Computed values

Compound; System; Theory; Remark; Solute binding energy at the most stable site relative to a substitutional site in bulk WSi₂, negative if bound [eV]
Al-for-W substitution at the (211) twin boundary in C11b WSi₂; Γ = 1/0.85 atoms/nm²; RPBE; not checked against measurements; -1.25